Relaxed structures from a DFT study of these cases:
- the reaction C3H4F3S* → C3H4F3* + S* at a full inhibitor layer of CF3C2H4SH (bound by CF3C2H4SH → C3H4SF3* + ½ H2; 6.1 per nm²) on bare W(110)
- the reaction C3H4F3S* → C3H3F3 + SH* at a full inhibitor layer of CF3C2H4SH (bound by CF3C2H4SH → C3H4SF3* + ½ H2; 6.1 per nm²) on bare W(110)

They can include metastable forms and reference structures, such as a clean host or a free molecule. Learned potentials proposed many of the starting structures, and made any amorphous part.

A slab (C27F27H36S9W84), relaxed in r2SCAN+rVV10 with the first 42 atoms held:
183
Lattice="12.9382 0 0 -5.9863 11.47 0 0 0 30" pbc="T T F"
W 3.862 0.273 6
W 11.586 0.819 6
W 6.373 1.365 6
W 1.159 1.912 6
W 8.883 2.458 6
W 3.669 3.004 6
W -1.545 3.55 6
W 6.179 4.096 6
W 0.965 4.643 6
W 8.69 5.189 6
W 3.476 5.735 6
W -1.738 6.281 6
W 5.986 6.827 6
W 0.772 7.374 6
W 8.497 7.92 6
W 3.283 8.466 6
W -1.931 9.012 6
W 5.793 9.558 6
W 0.579 10.104 6
W -4.635 10.651 6
W 3.09 11.197 6
W 0 0 8.235
W 7.724 0.546 8.235
W 2.51 1.092 8.235
W 10.235 1.639 8.235
W 5.021 2.185 8.235
W -0.193 2.731 8.235
W 7.531 3.277 8.235
W 2.317 3.823 8.235
W 10.042 4.37 8.235
W 4.828 4.916 8.235
W -0.386 5.462 8.235
W 7.338 6.008 8.235
W 2.124 6.554 8.235
W -3.09 7.101 8.235
W 4.635 7.647 8.235
W -0.579 8.193 8.235
W 7.145 8.739 8.235
W 1.931 9.285 8.235
W -3.283 9.832 8.235
W 4.441 10.378 8.235
W -0.772 10.924 8.235
W 3.85 0.268 10.472
W 11.572 0.824 10.466
W 6.368 1.357 10.472
W 1.155 1.912 10.474
W 8.878 2.463 10.473
W 3.663 3.001 10.473
W -1.549 3.557 10.477
W 6.173 4.094 10.462
W 0.95 4.642 10.455
W 8.687 5.183 10.476
W 3.472 5.729 10.469
W -1.742 6.285 10.465
W 5.986 6.827 10.472
W 0.782 7.371 10.456
W 8.508 7.93 10.476
W 3.273 8.471 10.459
W -1.931 9.02 10.48
W 5.793 9.552 10.467
W 0.576 10.114 10.469
W -4.644 10.668 10.46
W 3.096 11.201 10.467
W 5.026 2.172 12.639
W 4.84 4.91 12.631
W -0.556 8.167 12.618
W 7.167 8.735 12.628
W 7.719 0.533 12.675
W 2.542 1.079 12.662
W 10.266 1.614 12.666
W -0.186 2.726 12.653
W 7.547 3.255 12.673
W 2.331 3.823 12.652
W 10.035 4.38 12.696
W -0.371 5.452 12.673
W 7.323 5.991 12.65
W 2.138 6.546 12.65
W -3.115 7.029 12.659
W 4.656 7.636 12.66
W 1.978 9.275 12.665
W -3.257 9.797 12.706
W 4.458 10.372 12.659
W -0.725 10.936 12.691
W -5.946 11.451 12.651
S -2.187 8.396 14.413
S 3.904 3.551 14.49
S 6.229 7.429 14.504
S 2.557 7.96 14.636
S -4.437 11.365 14.572
S 10.846 0.303 14.657
S 8.874 3.446 14.695
S 0.23 4.165 14.651
S 0.593 11.137 14.715
H 4.606 5.477 15.835
H 5.032 1.112 15.903
H 1.985 1.879 15.936
H 7.319 4.88 15.887
H 8.958 5.564 15.919
H 6.862 9.371 15.859
H 6.684 1.766 15.967
H -1.44 2.978 15.998
C 3.928 4.644 16.026
C 8.375 4.648 16.039
H 0.873 6.781 15.957
C 6.218 8.508 16.044
H 0.687 8.562 16.017
H 3.216 10.587 16.028
C 9.709 0.078 16.129
C 6.081 0.861 16.066
H 8.981 0.89 16.074
C 1.421 0.963 16.119
C -0.922 3.931 16.113
H -1.645 4.746 16.06
H 2.899 5.01 16.057
C 1.393 7.732 16.082
H 5.177 8.836 16.092
H 0.353 1.189 16.176
C -2.549 8.849 16.17
H -3.632 8.968 16.185
H -2.087 9.832 16.273
H -2.549 6.915 17.159
H -0.985 7.728 17.174
C -2.06 7.886 17.23
H 2.993 0.049 17.292
C 1.912 0.173 17.314
H 3.762 2.885 17.27
H 5.362 3.62 17.282
C 4.296 3.836 17.251
C 8.642 3.92 17.342
C -0.046 4.008 17.349
H 0.546 4.922 17.338
H 6.119 6.725 17.256
H 7.697 7.499 17.265
C 6.625 7.69 17.25
C 2.263 7.796 17.323
H 2.852 8.713 17.327
H -4.529 10.652 17.337
C 6.32 0.114 17.366
C 10.592 0.173 17.36
H 11.149 1.11 17.358
H 8.095 2.978 17.373
H 0.656 3.177 17.387
H 9.695 3.671 17.437
H 2.967 6.966 17.352
H -0.22 10.645 17.375
H 5.336 10.837 17.384
H 1.384 11.323 17.474
C 3.933 4.541 18.537
C 1.573 0.801 18.644
C 5.919 0.845 18.619
F 2.597 4.732 18.627
C 8.252 4.674 18.584
F 6.914 4.863 18.646
F 4.484 5.776 18.612
F 8.804 5.909 18.629
C 1.506 7.783 18.625
C -2.368 8.449 18.604
C 6.26 8.359 18.554
C 9.849 0.14 18.672
F 4.58 1.044 18.667
F 6.48 2.072 18.705
C -0.798 4.017 18.653
F -1.608 5.095 18.741
F 0.661 6.729 18.712
F 4.924 8.535 18.651
F 6.805 9.597 18.657
F 0.241 0.947 18.793
F 9.043 1.216 18.808
F 2.105 2.039 18.772
F 11.339 2.933 18.793
F -3.699 8.599 18.779
F 0.738 8.888 18.76
F -1.835 9.683 18.762
F 3.059 10.524 18.779
F 4.319 3.86 19.611
F -1.913 7.683 19.587
F 6.653 7.656 19.611
F 2.016 0.064 19.661
F 10.678 0.123 19.713
F 6.26 0.17 19.714
F 0.022 4.04 19.702
F 8.616 4.03 19.691
F 2.323 7.73 19.675

A slab (C24F24H33S9W84), relaxed in r2SCAN+rVV10 with the first 42 atoms held:
174
Lattice="12.9382 0 0 -5.9863 11.47 0 0 0 30" pbc="T T F"
W 3.862 0.273 6
W 11.586 0.819 6
W 6.373 1.365 6
W 1.159 1.912 6
W 8.883 2.458 6
W 3.669 3.004 6
W -1.545 3.55 6
W 6.179 4.096 6
W 0.965 4.643 6
W 8.69 5.189 6
W 3.476 5.735 6
W -1.738 6.281 6
W 5.986 6.827 6
W 0.772 7.374 6
W 8.497 7.92 6
W 3.283 8.466 6
W -1.931 9.012 6
W 5.793 9.558 6
W 0.579 10.104 6
W -4.635 10.651 6
W 3.09 11.197 6
W 0 0 8.235
W 7.724 0.546 8.235
W 2.51 1.092 8.235
W 10.235 1.639 8.235
W 5.021 2.185 8.235
W -0.193 2.731 8.235
W 7.531 3.277 8.235
W 2.317 3.823 8.235
W 10.042 4.37 8.235
W 4.828 4.916 8.235
W -0.386 5.462 8.235
W 7.338 6.008 8.235
W 2.124 6.554 8.235
W -3.09 7.101 8.235
W 4.635 7.647 8.235
W -0.579 8.193 8.235
W 7.145 8.739 8.235
W 1.931 9.285 8.235
W -3.283 9.832 8.235
W 4.441 10.378 8.235
W -0.772 10.924 8.235
W 3.843 0.27 10.46
W 11.568 0.822 10.467
W 6.371 1.357 10.472
W 1.153 1.911 10.468
W 8.884 2.469 10.47
W 3.661 2.999 10.475
W -1.548 3.555 10.475
W 6.171 4.089 10.472
W 0.954 4.638 10.456
W 8.687 5.185 10.47
W 3.474 5.727 10.467
W -1.739 6.285 10.463
W 5.986 6.826 10.471
W 0.786 7.377 10.47
W 8.504 7.933 10.478
W 3.277 8.464 10.452
W -1.933 9.015 10.48
W 5.788 9.55 10.466
W 0.574 10.107 10.48
W -4.646 10.663 10.459
W 3.085 11.186 10.486
W 2.543 1.069 12.639
W -0.175 2.717 12.649
W 4.834 4.916 12.63
W 7.32 5.988 12.644
W 2.127 6.533 12.642
W -0.586 8.119 12.634
W 7.155 8.734 12.626
W -0.771 10.939 12.639
W -5.953 11.446 12.641
W 7.744 0.542 12.662
W 10.277 1.609 12.683
W 5.01 2.159 12.687
W 7.558 3.266 12.678
W 2.332 3.807 12.658
W 10.035 4.384 12.687
W -0.367 5.446 12.682
W -3.125 7.025 12.659
W 4.638 7.645 12.653
W -3.263 9.787 12.734
W 4.458 10.381 12.666
W 1.96 9.274 12.763
H 6.686 1.957 13.724
S -2.204 8.351 14.43
S 0.785 10.694 14.443
S 3.911 3.52 14.486
S 6.218 7.42 14.496
S -4.438 11.33 14.544
S 2.629 7.844 14.641
S 10.781 0.29 14.697
S 8.939 3.493 14.693
S 0.242 4.148 14.652
H 4.834 5.34 15.843
H 6.886 9.368 15.831
H 2.023 1.84 15.899
H 7.439 5.003 15.856
H 8.798 0.85 15.984
H -1.414 2.945 16
C 4.089 4.566 16.035
C 8.469 4.696 16.043
H 9.117 5.572 15.975
H 0.984 6.667 15.988
H 0.748 8.439 16.017
C 6.23 8.517 16.026
H 3.115 10.566 16.011
C 9.562 0.081 16.099
C 1.474 0.92 16.104
C -0.897 3.899 16.121
H -1.621 4.714 16.081
H 3.1 5.025 16.101
C 1.479 7.633 16.097
H 5.195 8.865 16.072
H 0.406 1.133 16.188
C -2.55 8.823 16.18
H -3.634 8.926 16.213
H -2.093 9.809 16.262
H 3.854 2.78 17.237
H -2.508 6.907 17.207
H -0.952 7.739 17.164
C 6.624 7.712 17.246
C -2.027 7.884 17.243
C 1.999 0.147 17.297
H 3.087 0.066 17.28
H 8.006 3.025 17.324
H 5.471 3.48 17.307
C 4.41 3.72 17.251
C 8.634 3.918 17.336
H 0.586 4.872 17.344
H 6.104 6.754 17.27
H 7.693 7.506 17.268
C 2.331 7.75 17.345
H 2.9 8.679 17.331
H -4.401 10.609 17.317
C 10.362 0.242 17.378
H 10.887 1.198 17.39
H 0.673 3.125 17.395
H 9.66 3.573 17.448
C -0.017 3.965 17.355
H 3.046 6.933 17.419
H 5.133 10.933 17.474
C 4.015 4.421 18.532
C 6.267 8.413 18.535
C 9.528 0.197 18.632
C 1.627 0.757 18.627
F 2.677 4.592 18.6
C 8.283 4.674 18.589
F 4.542 5.665 18.62
F 8.846 5.903 18.63
C 1.534 7.768 18.622
C -2.31 8.479 18.608
F 4.931 8.583 18.647
F 6.806 9.655 18.599
F 0.296 0.945 18.734
F 8.64 1.217 18.684
C -0.771 3.989 18.659
F 6.947 4.875 18.678
F -1.57 5.075 18.74
F 0.736 6.678 18.733
F 0.716 8.839 18.674
F -1.783 9.717 18.726
F 2.816 10.534 18.719
F 2.204 1.971 18.795
F 11.355 2.914 18.806
F -3.643 8.619 18.802
F 4.397 3.74 19.61
F -1.837 7.734 19.6
F 6.678 7.737 19.605
F -3.972 11.462 19.646
F 10.29 0.273 19.727
F 0.051 4.009 19.707
F 8.659 4.022 19.688
F 2.318 7.797 19.699
